Simulation summary

| Compound | Space group | Case | Functional | Remark | Result |
|---|---|---|---|---|---|
| a-In–Ga–Zn–O with cation ratio In:Ga:Zn = 4:1:1 | - | O atom (neighbours Zn at 1.94 Å (which has 4 O), In at 2.11 Å (5 O), In at 2.17 Å (6 O), In at 2.17 Å (6 O); 2.59 Å from the defect) at interstitial H (charge 0; as H on metal; nearest metals Zn at 1.7 Å, In at 2.7 Å, In at 2.7 Å, In at 2.8 Å and In at 3.0 Å) | DFT-r2SCAN | a learned potential made the glass; this form is never the stable one in HSE06 | ¹⁷O isotropic hyperfine coupling constant -21.1 MHz; ¹⁷O hyperfine coupling Axx (smallest-magnitude principal value) -10.8 MHz; intermediate-magnitude principal component of the oxygen-17 hyperfine interaction -11.1 MHz; principal ¹⁷O hyperfine coupling constant of largest magnitude -41.4 MHz |
| AgPt5Si | No. 123 | (101) top surface, current in that plane and perpendicular to [010], single crystal with fully diffuse surfaces | r²SCAN + a Boltzmann size-effect model | not checked against measurements; its bulk resistivity comes from a calculation that missed its lab check | thin-film resistivity at 295 K and 5 nm thickness 23.9 micro-ohm cm; thin-film resistivity at 295 K and 10 nm thickness 19.1 micro-ohm cm; thin-film resistivity at 295 K and 20 nm thickness 16.7 micro-ohm cm |